| Formula | System | Functional | Remark | Shortest Zn-O bond distance [Å] | Length of the longest zinc–oxygen bond [Å] | Distance from surface Zn to the bonded F atom of the adsorbate [Å] |
|---|---|---|---|---|---|---|
| bare wurtzite ZnO(10-10) | surface Zn atom (bonded to 3 O, and to F of the adsorbate; 0.2 Å above the adsorbate-free surface's top heavy atom; one of 2 alike) beside reacted ClF3 (split into ClF2 (on O and Zn) and F (on Zn)), coverage 0.75 per nm² | r2SCAN+rVV10 | other products may be lower | 1.98 | 2.24 | 1.95 |